r2SCAN predicts that zirconium at the Σ3 (112)[1-10] symmetric tilt grain boundary in fcc aluminum (1 solute atom per 0.78 nm²) (remark: not checked against measurements; may depend on the cell's size) has a surface segregation energy from a substitutional site in bulk Al, solute left at its as-cleaved site (negative if bound) of 0.29 eV.